{"compound": "antifluorite Li2O", "system": "+0.8% biaxial strain parallel to (111)", "method": "GW (G0W0@PBE)", "calculated minimum direct band gap [eV]": 7.716}
{"compound": "alpha-Li3N", "method": "TASK", "calculated minimum direct band gap [eV]": 2.074}